Calculated properties

YB2C [Pmma]; PET-OMat-S (machine-learned potential); volume per atom 11 Å³/atom